Calculated properties

We ran r2SCAN meta-GGA on orthorhombic Hf2Mo (space group Cmcm, no. 63) (+2% [010] uniaxial strain) and found that its D(E) averaged from about 0.2 eV below to about 0.2 eV above EF is 1.113 states/eV per atom.

We ran r2SCAN+SOC on tetragonal InRb2Sr (space group P4/mmm, no. 123) and found that its formation energy per atom is 0.14 eV atom⁻¹.

We ran DFT (PBEsol) on monoclinic Cl5FNa2Sn (space group Cm, no. 8) (remark: doubtful) and found that its orientationally averaged effective hole mass (harmonic average) is 3.986 m_e.

When fluorite-type PtSn2 ((111) biaxial strain, ε = +1%) is calculated with optB88-vdW (remark: without LO-TO splitting), the ω_max(Γ) is 129 cm⁻¹.

We ran r2SCAN+rVV10 on hexagonal NbRuSi (space group P-6m2, no. 187) ((10-10) biaxial strain, ε = +3%) and found that its mean atomic volume is 15.2 Å³/atom.

We ran SevenNet-l3i5 (machine-learned potential) on trigonal Ag2Rh3Sb (space group P-3m1, no. 164) and found that its C11 is 241.2 GPa, its C12 is 143.7 GPa, its C13 is 98.94 GPa, its C33 is 287.1 GPa and its C44 is 25.36 GPa.

When Ti2NiPdGa2 (space group P-6m2) (at 12 GPa) is calculated with DFT (PBEsol), the D(E) averaged from about 0.2 eV below to about 0.2 eV above EF is 0.624 states/eV per atom.

When trigonal At2Zn (space group P-3m1, no. 164) is calculated with BEEF-vdW, the formation energy per atom is -0.57 eV atom⁻¹.

We ran r2SCAN meta-GGA on cubic Li3Sb (space group Fm-3m, no. 225) (+2.4% shear, axes [110] and [001]) and found that its strain energy per atom is 1.592 meV atom⁻¹ and its shear stress component is 1.213 GPa.

When trigonal CuIn3Pd2 (space group P-3m1, no. 164) is calculated with SevenNet-0 (machine-learned potential), the isotropic shear modulus μ (Hill approximation) is 9.46 GPa, the Young's modulus E in the Hill approximation is 27.58 GPa, the C11 is 129.6 GPa, the C12 is 102.8 GPa, the C13 is 93.52 GPa and the C33 is 140.6 GPa.

We ran MS1 on tetragonal Ta2Tl (space group I4/mmm, no. 139) and found that its calculated band gap is 0.00 eV.

We ran r2SCAN meta-GGA on cubic CuMgTiZn (space group F-43m, no. 216) and found that its mean atomic volume is 15.1 Å³/atom.

We ran PET-OMAD-S (machine-learned potential) on monoclinic Ag2BeBrI3 (space group Cm, no. 8) and found that its K0 is 16 GPa.

We ran PET-OMAD-S (machine-learned potential) on rhombohedral Au2Pd2SbSn (space group R3m, no. 160) and found that its C11 is 109.3 GPa, its C12 is 101.5 GPa, its C13 is 93.97 GPa, its C33 is 160.8 GPa and its C44 is 41.56 GPa.

When tetragonal BaC2IrRh (space group I-4m2, no. 119) (constrained to the BaIrRhB2 lattice) is calculated with HSE06 hybrid DFT, the D(E) averaged from about 0.2 eV below to about 0.2 eV above EF is 0.160 states/eV per atom.

When tetragonal GeMg2Sb4Si (space group I-4, no. 82) is calculated with DFT-LDA (remark: doubtful: it includes the strain energy of another functional's geometry), the formation energy per atom is -0.04 eV atom⁻¹.

When cubic Pb5Rh4Sn3 (space group P-43m, no. 215) is calculated with MACE-MPA-0 (machine-learned potential), the isotropic shear modulus μ (Hill approximation) is 20.56 GPa, the Young's modulus E in the Hill approximation is 55.81 GPa, the maximum phonon frequency at Γ (simulation cell) is 134.2 cm⁻¹, the alloy formation enthalpy from the Fm-3m parent compounds RhSn2 and RhPb2 is 23.84 meV atom⁻¹, the Poisson's ratio from the Hill-averaged bulk and shear moduli is 0.357 and the longitudinal wave speed cL in a polycrystal is 2.973 km/s.

When SrCaRh2Sn2 (space group Imma) is calculated with DFT (PBEsol), the mean atomic volume is 23.9 Å³/atom.

We ran BLYP on hexagonal AlPtZr (space group P-62m, no. 189) and found that its D(E) averaged from about 0.2 eV below to about 0.2 eV above EF is 0.465 states/eV per atom.

When Mn2As3P5 (space group P1) is calculated with GAM, the formation energy per atom is 0.15 eV atom⁻¹.

When orthorhombic Cd3O5Sr2 (space group Cmmm, no. 65) is calculated with PET-OMat-S (machine-learned potential), the lowest zone-center optical phonon frequency (negative if imaginary) is -141.3 cm⁻¹.

We ran DFT (PBEsol) on orthorhombic AgCuGa6Sc4 (space group Fmm2, no. 42) and found that its mean atomic volume is 17.1 Å³/atom.

When rhombohedral Ba4HIN2 (space group R-3m, no. 166) is calculated with r2SCAN+D3(BJ)-ATM, the lowest zone-center optical phonon frequency (negative if imaginary) is 25.61 cm⁻¹, the ε∞ (isotropic average) is 5.748 and the long-wavelength refractive index n∞ averaged over polarisation directions is 2.397.

We ran PET-OMAD-S (machine-learned potential) on trigonal Ag2BaSe2 (space group P-3m1, no. 164) (constrained to the SrAg2Se2 lattice) (remark: without LO-TO splitting) and found that its ω_max(Γ) is 180 cm⁻¹.

We ran HISS on cubic AgF6Te (space group Fm-3m, no. 225) ((111) biaxial strain, ε = +1.6%) and found that its calculated band gap is 0.00 eV.

We ran HSEsol on fluorite-type In2Pt (+4.5% shear, axes [110] and [001]) and found that its calculated band gap is 0.00 eV.

When tetragonal GaNbO4 (space group I-4, no. 82) (+2% [110] uniaxial strain) is calculated with GW (G0W0 from HSE06), the calculated band gap is 7.55 eV.

We ran HSE06 hybrid DFT on tetragonal BaLi2Y (space group P4/mmm, no. 123) and found that its mean atomic volume is 33.3 Å³/atom.

When orthorhombic In5Sb3Te3 (space group Pmm2, no. 25) is calculated with PET-MAD-S 1.6 (machine-learned potential), the isotropic shear modulus μ (Hill approximation) is 14.59 GPa, the Young's modulus E in the Hill approximation is 37.30 GPa, the Poisson's ratio from the Hill-averaged bulk and shear moduli is 0.278, the longitudinal wave speed cL in a polycrystal is 2.943 km/s, the shear sound speed (polycrystalline) is 1.632 km/s and the θD from the mean sound velocity is 163.3 K.

When Au2SnSb (space group R-3m) (-1.5% biaxial strain in the (11-20) plane) is calculated with DFT (PBEsol), the mean atomic volume is 22.3 Å³/atom.

Experimentally, SnS2 (P-3m1) has a band gap of 2.2 eV (n-type). We ran HSE06 hybrid DFT on SnS2 (space group Pnnm) and found that its calculated band gap is 0.58 eV.

When orthorhombic HgMg4Se2Te3 (space group Imm2, no. 44) is calculated with HSE06 hybrid DFT, the lowest zone-center optical phonon frequency (negative if imaginary) is 25.60 cm⁻¹.